First-principles data

compound & space group & system & theory & remark & result \\
\hline
TaIr$_{2}$ & Cmmm & (010)-oriented surface, 12.0 Å thick layer & SCAN+rVV10 & - & density of states N(E) averaged over approximately E$_{F}$ ± 0.2 eV 0.597 states/eV per atom \\
PtAg$_{2}$ & - & (10-11) thin film, roughly 11 Å in thickness, a {511} face of the cubic parent, outermost silver substituted with gold & DFT (LDA) & - & density of states N(E) averaged over approximately E$_{F}$ ± 0.2 eV 0.403 states/eV per atom \\
ScHf$_{4}$N$_{4}$ & I4/m & - & DFT (r2SCAN) & - & density of states N(E) averaged over approximately E$_{F}$ ± 0.2 eV 0.324 states/eV per atom \\
CaPtZn$_{3}$ & - & (110) thin film, t$_{film}$ ≈ 10 Å, surface ∥ parent {112}_tet, Li replacing the outermost Ca & DFT (r2SCAN) & - & density of states N(E) averaged over approximately E$_{F}$ ± 0.2 eV 0.343 states/eV per atom \\
PdAg$_{4}$Zn$_{5}$ & P4/mmm & - & hybrid DFT (HSE06) & - & density of states N(E) averaged over approximately E$_{F}$ ± 0.2 eV 0.237 states/eV per atom \\
Ti$_{5}$AlSb$_{2}$ & I4/mcm & (101)-oriented surface, 11.5 Å thick layer & BEEF-vdW & - & density of states N(E) averaged over approximately E$_{F}$ ± 0.2 eV 1.186 states/eV per atom \\
ordered Ta$_{0.5}$Nb$_{0.5}$N & P-6m2 & - & DFT (r2SCAN) & - & density of states N(E) averaged over approximately E$_{F}$ ± 0.2 eV 0.045 states/eV per atom \\
EuHg & Pm-3m & (110)-oriented surface, 13.4 Å thick layer & hybrid DFT (HSE06) & doubtful & density of states N(E) averaged over approximately E$_{F}$ ± 0.2 eV 0.615 states/eV per atom \\
Hf$_{2}$Zr$_{3}$C$_{2}$N$_{3}$ & I4/mmm & (001)-oriented surface, 11.4 Å thick layer & HSEsol & - & density of states N(E) averaged over approximately E$_{F}$ ± 0.2 eV 0.289 states/eV per atom \\
Rh$_{2}$CoAl & Fm-3m & - & DFT-PBEsol & - & density of states N(E) averaged over approximately E$_{F}$ ± 0.2 eV 1.202 states/eV per atom; mean Fermi velocity ⟨v$_{F}$⟩ 1.552 10⁵ m/s; DOS spin polarization near E$_{F}$ -83.44 %; shear modulus (VRH average) 80.85 GPa; Hill-averaged Young's modulus 216.6 GPa; elastic tensor component C$_{11}$ 284.7 GPa \\
PuNiC$_{2}$ & Amm2 & (010)-oriented surface, 6.8 Å thick layer & DFT (r2SCAN) & doubtful: the cell isn't fully relaxed & density of states N(E) averaged over approximately E$_{F}$ ± 0.2 eV 0.678 states/eV per atom; DOS spin polarization near E$_{F}$ 51.87 %; largest atomic spin magnetic moment 4.851 μ_B \\
BaMg$_{3}$ & Fm-3m & (110)-oriented surface, 5.5 Å thick layer & TM & doubtful & density of states N(E) averaged over approximately E$_{F}$ ± 0.2 eV 0.962 states/eV per atom \\
Au$_{6}$Ag$_{5}$Sn & C2/m & (010)-oriented surface, 4.4 Å thick layer & hybrid DFT (HSE06) & doubtful & density of states N(E) averaged over approximately E$_{F}$ ± 0.2 eV 0.321 states/eV per atom \\
MoCo3 & Pmmn & (100) surface, 6.0 Å film & optB88-vdW & - & density of states N(E) averaged over approximately E$_{F}$ ± 0.2 eV 1.085 states/eV per atom; DOS spin polarization near E$_{F}$ -41.67 %; largest atomic spin magnetic moment 0.944 μ_B \\
Zr$_{6}$SiSb$_{2}$ & P-62m & (10-10)-oriented surface, 13.0 Å thick layer & hybrid DFT (HSE06) & - & density of states N(E) averaged over approximately E$_{F}$ ± 0.2 eV 0.540 states/eV per atom \\
TiNiCu$_{2}$ & - & (010) thin film, slab thickness of about 8 Å, indexed in the ordered cell, Cu atoms nearest the surface replaced with Pt & hybrid DFT (HSE06) & doubtful: the cells may differ in a second way, such as a distortion that only some of them made, so their differences needn't come from the stated change & density of states N(E) averaged over approximately E$_{F}$ ± 0.2 eV 0.473 states/eV per atom \\
La2Rh2Zn & C2/c & (001) surface, 7.7 Å film & r²SCAN+D3(BJ) & - & density of states N(E) averaged over approximately E$_{F}$ ± 0.2 eV 0.513 states/eV per atom \\
Ca$_{4}$La & R-3m & (11-20)-oriented surface, 3.8 Å thick layer & DFT-PBEsol & - & density of states N(E) averaged over approximately E$_{F}$ ± 0.2 eV 1.833 states/eV per atom \\
ordered SrMg$_{0.8}$Zn$_{0.2}$ & P4/mmm & - & DFT (r2SCAN) & - & density of states N(E) averaged over approximately E$_{F}$ ± 0.2 eV 0.798 states/eV per atom \\
LaCuCoP2 & I-4m2 & - & rMS-RPBEl & - & density of states N(E) averaged over approximately E$_{F}$ ± 0.2 eV 0.536 states/eV per atom \\
Zr$_{2}$PtGe$_{2}$ & P4/mbm & - & DFT-PBEsol & - & density of states N(E) averaged over approximately E$_{F}$ ± 0.2 eV 0.504 states/eV per atom \\
LaSc$_{2}$Ga$_{4}$ & Immm & (100)-oriented surface, 8.1 Å thick layer & HSE03 & - & density of states N(E) averaged over approximately E$_{F}$ ± 0.2 eV 0.732 states/eV per atom \\
ScAgGe & P-6m2 & (11-20)-oriented surface, 10.8 Å thick layer & DFT (r2SCAN) & - & density of states N(E) averaged over approximately E$_{F}$ ± 0.2 eV 0.458 states/eV per atom \\
LaRuNAs & P4/nmm & (100)-oriented surface, 6.1 Å thick layer & DFT (r2SCAN) & - & density of states N(E) averaged over approximately E$_{F}$ ± 0.2 eV 0.479 states/eV per atom \\